Simulation summary

Task: estimate the DFT (r2SCAN) result for YPt2Ga2 in I4/mmm, tetragonal.
Answer: bandwidth of hyperbolic dispersion 0.00 eV, CIELAB chroma C*ab 27, L* colour parameter 82, CIELAB red–green component 6, b* 27 and smallest eigenvalue of the plasma frequency tensor 5.34 eV